Calculated properties

DFT-LDA predicts that perovskite BaTiO3 with 1 Ba substituting for Ti and 1 O vacancy per 8 formula units (most stable configuration found, fully relaxed cell) (remark: not checked against measurements) has an energy relative to 0.875 perovskite BaTiO3 + 0.25 rock-salt BaO of 311.2 meV per formula unit.